With ωB97M-V/SMD//B3LYP-D4 with no outer waters, we obtain for [Cr(H₃SiO₄)(OH)(H₂O)₄]+ in aqueous media (octahedral, quartet, ligand bound by 1 O, protonated at O ×3; ligand, in any protonation state: silicate) an IAO net charge q(Cr) of 1.54 e, an IAO fragment charge of the H₃SiO₄ ligand of -0.65 e, an average H2O ligand charge (IAO) of 0.16 e, an OH ligand charge (IAO) of -0.53 e, a maximum hydrogen IAO charge of 0.443 e and an unpaired spin population on the Cr atom of 2.89.